| formula | case | functional | remark | result |
|---|---|---|---|---|
| loss of one H atom from adsorbed SiH2 to the surface, forming SiH* and H*, on Si-terminated NiSi2(111) | - | RPBE//rev-vdW-DF2 | - | activation barrier from the adsorbed reactant 0.37 eV |
| aqueous cleavage of the Si-O bond of Si(OH)3-OSiH3 (a cluster model of SiO2) by water (helped by NH4⁺) | 3 extra explicit H2O, [etchant] = 1 M, associative pathway | ωB97M-V/SMD//B3LYP-D4 | this method missed its lab check | electronic energy of the product complex relative to the separated reactants -37.0 kJ/mol |